DFT results

formula, symmetry, system, functional, remark, result
Al2CaSi2(0001), P-3m1, -, r²SCAN+rVV10, -, surface formation energy 1.03 J/m^2
Ge4LaRh6, P-6m2, -, r²SCAN, -, total magnetic moment per atom 0.00 Bohr magnetons per atom
BaNi2GeSi, Amm2, -, r²SCAN+rVV10, -, total magnetic moment per atom 0.00 Bohr magnetons per atom
Ga5La3SiSr, Amm2, -, r²SCAN, -, surface energy weighted by Wulff facet area fractions 0.72 J/m^2; flatness of the equilibrium crystal habit 1.97; crystal elongation from the Wulff construction 1.08; E_form (5 nm NP) -0.569 eV atom⁻¹
BaLa2Rh3Si3(001), Pmmn, -, r²SCAN+rVV10, -, vacuum work function 2.50 eV
Al5CuSr3, P-62m, -, r²SCAN, -, ρ_calc 3.19 g/cm^3; energy relative to the most stable decomposition products 102 meV atom⁻¹; cohesive energy 3.23 eV atom⁻¹; total DOS at the Fermi energy 0.51 per eV per atom
Ge2O6Si, C2, "V_O× defect, O-rich", r²SCAN, -, formation energy 3.35 eV
AlN doped with magnesium (10^15.7 cm⁻³) and indium (10^19 cm⁻³) and annealed at 850 °C following growth at 1100 °C in 10^0 bar of hydrogen with anion share 1, -, -, VASP (PBEsol with hybrid band edges), "hydrogen from H2 or its compound with the anion, whichever gives it the lower chemical potential", EA − EV 1.22 eV